α-cristobalite SiO2(101) with 4.9 single silanols per nm², reaction Y-O-H* + SiMe3(NMe2) → Y-O-SiMe3* + HNMe2 (next cycle's ligand exchange; following O-H* + YCp3 → O-Y(C5H5)2* + CpH and then O-Y(C5H5)2* + H2O → O-Y(C5H5)(OH)* + CpH and then O-Y(C5H5)(OH)* + H2O → O-Y(OH)2* + CpH; the grafted Y is bonded to three O and one OH of the surface), 1.63 nm² cell by HSE06-D3(BJ)//r²SCAN+rVV10 with a ωB97M-V cluster correction (remark: not checked against measurements; a surface group had already gained or lost an atom, unlike in the equation; the reference surface relaxed to a lower form; the starting fragment isn't quite the equation's) → adsorption energy before reaction (negative if bound) -0.78 eV, reaction energy (from the separated reactants to the separated products) -0.97 eV, reaction energy (from the separated reactants to the adsorbed products, before desorption) -1.31 eV, desorption energy of the gaseous product 0.35 eV
Si(100)-(2×1), with one H on each dimer atom, etch step (*Si)2(*SiH)Si• + HBr(g) → (*Si)2(*SiH)SiBr + H(g) (the dangling bond taking Br from HBr), 1.18 nm² cell by rev-vdW-DF2//r²SCAN+rVV10 (remark: not checked against measurements) → adsorption energy before reaction (negative if bound) -0.36 eV, reaction energy (from the separated reactants to the separated products) 0.32 eV, reaction energy (from the separated reactants to the adsorbed products, before desorption) 0.27 eV, desorption energy of the gaseous product 0.04 eV
H-terminated Ge(110) (one H per surface Ge atom), etch step (*Ge)(*GeH)2GeH + I(g) → (*Ge)(*GeH)2Ge• + HI(g) (I• taking H), supercell cross-section 1.36 nm² by RPBE//r²SCAN+rVV10 (remark: not checked against measurements; without the halogen atom's spin-orbit coupling) → adsorption energy before reaction (negative if bound) -0.44 eV, reaction energy (from the separated reactants to the separated products) -0.39 eV
hydroxylated monoclinic HfO2(-111) surface bearing 2.3 terminal OH and 2.3 bridging OH per nm², reaction O-H* + SiH4 → O-SiH3* + H2 (first ligand exchange), slab area 1.31 nm² per cell by HSE06-D3(BJ)//r²SCAN+rVV10 (remark: not checked against measurements) → adsorption energy before reaction (negative if bound) -0.66 eV, reaction energy (from the separated reactants to the separated products) -1.09 eV, reaction energy (from the separated reactants to the separated products, at the best site found) -1.30 eV, reaction energy (from the separated reactants to the adsorbed products, before desorption) -1.18 eV, desorption energy of the gaseous product 0.09 eV
β-Si3N4(0001) with NH2 and NH coverages of 6.0 and 6.0 nm⁻², etch step (*N)2(*NH)Si(SH) + HCl(g) → (*N)2(*NH)SiCl + H2S(g) (HCl replacing SH), supercell cross-section 1.50 nm² by HSE06-D3(BJ)//r²SCAN+rVV10 with a ωB97M-V cluster correction (remark: not checked against measurements; a proton is already shared or passed in the adsorbed state) → adsorption energy before reaction (negative if bound) -0.88 eV
bare In0.5Ga0.5As(110), etch step NF3(g) → F (on 1 In) + NF2 (on 1 As) (NF3 breaking its N-F bond), 1.46 nm² cell by RPBE//r²SCAN+rVV10 (remark: not checked against measurements; the alloy is an ordered stand-in) → adsorption energy before reaction (negative if bound) 0.19 eV, reaction energy (from the separated reactants to the product) -1.26 eV
otherwise clean GaP(110), reaction AsH3(g) + Cl* → AsH2* + HCl(g) (exchange with a surface group; the molecule's H atom bonds to the surface group's Cl atom, and the rest of the molecule stays on the surface) at a surface Ga atom, adsorbate on an adjacent P: H, cell area: 1.25 nm² by HSE06-D3(BJ)//r²SCAN+rVV10 (remark: not checked against measurements) → adsorption energy before reaction (negative if bound) -1.16 eV, reaction energy (from the separated reactants to the separated products) 0.72 eV, reaction energy (from the separated reactants to the adsorbed products, before desorption) 0.23 eV, desorption energy of the gaseous product 0.49 eV
hydroxylated anatase TiO2(001) with 4.7 terminal OH/nm², reaction OH* + HCOOH → O2CH* + H2O (surface group's replacement), periodic surface cell, 1.28 nm² by ωB97M-V//r²SCAN+rVV10 (remark: not checked against measurements) → adsorption energy before reaction (negative if bound) -0.78 eV, reaction energy (from the separated reactants to the separated products) -0.06 eV, reaction energy (from the separated reactants to the adsorbed products, before desorption) -0.60 eV, desorption energy of the gaseous product 0.54 eV